{"formula": "low-density amorphous InGaZnO4 (4.75 g/cm³)", "case": "Zn atom (bonded to 4 O; 3.20 Å from the defect) at two interstitial H from a split H2 (charge 0; as one H on metal and a hydroxyl; the metals nearest to either H are Zn at 1.9 Å, In at 1.9 Å, Ga at 2.4 Å, In at 2.5 Å and Zn at 3.2 Å)", "xc": "HSE06 on r2SCAN geometries", "remark": "such values missed their lab check; a learned potential made the glass", "zinc-67 quadrupolar coupling C_Q [MHz]": 34.8}